Q: What does r2SCAN+rVV10 give for Fm-3m ScSb(100) on Fm-3m LuS(100)?
A: The work of separation W_sep is 0.95 J m⁻², the shortest interfacial contact distance is 3.01 Å and the Φ(ScSb) − Φ(LuS) is 1.91 eV.